{"compound": "La-Ru-Rh compound La8RuRh3", "space_group": "No. 21", "method": "r²SCAN", "remark": "metallic, and in good metals electrons carry most of the heat", "K/G": 2.28, "P-wave velocity V_P [km/s]": 2.79, "transverse sound velocity [km/s]": 1.47, "average sound velocity [km/s]": 1.64, "T_D [K]": 152, "amorphous limit of the lattice thermal conductivity [W/(m K)]": 0.31}
{"compound": "HgIn2Te3Se", "space_group": "No. 1", "method": "r2SCAN+rVV10", "mean Bader charge on mercury atoms [e]": 0.20, "mean Bader charge on indium atoms [e]": 0.88, "mean Bader charge on tellurium atoms [e]": -0.43, "mean Bader charge on selenium atoms [e]": -0.69}
{"compound": "K4Ru2OCl10", "space_group": "I4/mmm", "method": "r2SCAN+rVV10", "electron effective mass m* [m_0]": 18.00}
{"compound": "Zr-Ti-Zn compound ZrTi3Zn", "space_group": "No. 2", "method": "r²SCAN", "mean Bader charge on zirconium atoms [e]": 0.64, "mean Bader charge on titanium atoms [e]": 0.18, "mean Bader charge on zinc atoms [e]": -1.17}